Computed values

## Ca-for-Al substitution at the (21-30) 180° domain wall of wurtzite-structure AlN, kinked IDB*, kink spacing 2½ cells, migrating by kink motion, charge state -1, one defect per 82 Å² of wall
r2SCAN+rVV10 results
smallest Ca bond length, most stable domain-wall configuration: 2.18 angstrom
Q$_B$(Ca), lowest-energy site at the wall: 1.41 e
shortest bond length of Ca in the energetically favored domain: 2.19 angstrom
Bader partial charge of the calcium atom in its preferred domain: 1.41 e